formula, space group, case, theory, remark, net spin magnetization integrated over the cell [μ_B], maximum spin magnetic moment on a single atom [μ_B]
Cr4 Hf1 N6 Ta1, No. 156, "Ru substituting for Cr (site 2 of 4), Ru doping level: 8.33%", HSEsol, not the ground state, 26.68, 2.441
theta-aluminum oxide, No. 12, "N substituting for O (site 2 of 3), N doping level: 8.33%", LDA, -, 1, 0.277
MoSe2 (molybdenum diselenide), -, "P substituting for Se in a sheet, on 1 of 24 sublattice sites", PBEsol, "doubtful: the moment doesn't fit the electron count, so bands are partly filled on this k-mesh", 0.501, 0.060
Ge3N4 (germanium(IV) nitride), No. 220, "C substituting for N, on 1 of 16 sublattice sites", PBE, -, 0.999, 0.368
NiSi3P4, I-42m, "neutral Ni-on-Si antisite (site 2 of 2), 32-atom cell", LDA, doubtful, 0.467, 0.075
hexagonal caesium cadmium bromide, -, "In substituting for Cd, on 1 of 6 sublattice sites", PBEsol, -, 0.998, 0.345
β-silicon nitride, No. 176, "In substituting for Si, on 1 of 12 sublattice sites", PBEsol, doubtful, 0.323, 0.112
zinc-blende aluminum nitride, -, "neutral N vacancy defect, 54-site supercell", r²SCAN+D4, -, 1, 0.016